PBEsol on r2SCAN+rVV10 geometries run on freestanding Hf₀.₅Zr₀.₅O₂ membrane with (111) faces and 5 cation layers, derived from the polar oIII polymorph (Pca2_1), polar along c, Hf and Zr ordered in alternate layers, after adsorption of 1 HCl on each face of the 45 Å² cell (remark: not checked against measurements) finished: ΔE_bulk of the parent phase relative to the m-phase (P21/c) = 55.2 meV per cation
LDA run on scandium-doped GaN, rocksalt phase, doping level 33.3% of cation sites, zero pressure, one Ga₃₂Sc₁₆N₄₈ SQS (remark: the same calculation in r2SCAN+rVV10 missed its lab check) finished: energy relative to the wurtzite phase = 294.3 meV per formula unit
r2SCAN+rVV10 run on Si(111), with one H on each top Si atom, band of the N-C stretch of CH3 bonded to N (mixed with the C-C stretch of CH3 bonded to C; 3 modes per cell) at the reacting site after the step Si-H* + Hf(NEtMe)4 → Si-Hf(NEtMe)3* + HNEtMe, 1.2 nm² cell (remark: the product may have lower forms) finished: d_avg of the bonds involved in the stretching mode = 1.454 Å, bond-projected interatomic force constant in Cartesian coordinates = 19.5 eV/Å², proportion of the band due to the named motion = 30 %
CCSD(T)//ωB97X-D3(BJ) run on vapor-phase elimination of atomic Cl from WCl₂(NH₂) to give WCl(NH₂) (remark: not checked against measurements; a ground state's spin is unsure) finished: D_0 = 4.54 eV
PBE0-D3(BJ) run on gas-phase reaction SnCl3(OMe) → SnCl3 + OMe (remark: not checked against measurements) finished: bond dissociation enthalpy (BDE) at 298 K = 275.8 kJ/mol, reaction entropy change at 298 K, 1 bar = 164 J/(mol K)
r²SCAN run on a-InGaZnO₄ at a low density of 5.24 g/cm³, O atom (bonded to 1 Ga and 2 Zn; 2.96 Å from the defect) at an O vacancy holding two H (charge +2; as one H on metal and a hydroxyl; the missing O was bonded to 2 Ga and 1 Zn; nearest metals Ga at 1.8 Å, Zn at 2.0 Å, Ga at 2.7 Å, Zn at 3.1 Å and Zn at 3.6 Å) (remark: such values missed their lab check; a learned potential made the glass; the sign means little, as η is near 1) finished: ¹⁷O C_Q = -4.58 MHz, asymmetry parameter of the nuclear quadrupole interaction = 0.96
transition-state theory on rev-vdW-DF2//r2SCAN+rVV10 run on bare Cu(111), tetrakis(dimethylamido)hafnium adsorbed on a full inhibitor layer of acetylacetone (enol) (bound by Hacac → C5H7O2* + ½ H2; 2.7 per nm²), 1.48 nm² cell, gas at 10 Pa (remark: not checked against measurements; includes a rearrangement of the surface; the inhibitors move aside, over an unknown barrier; with estimated vibrations) finished: log10 of the equilibrium site occupancy (fraction of sites) by the intact molecule at 250 °C, neglecting reactions = -8.1
RPBE at r2SCAN's lattice run on beta-Si₃N₄, carbon replacing nitrogen next to a hydrogen interstitial (C_N–Hᵢ), charge 0, Cs symmetry, local vibrational mode: the 2nd highest of 2, a bend or wag of H across its bond to C (remark: may lie within the host's longitudinal optical band) finished: harmonic wavenumber = 1144 cm^-1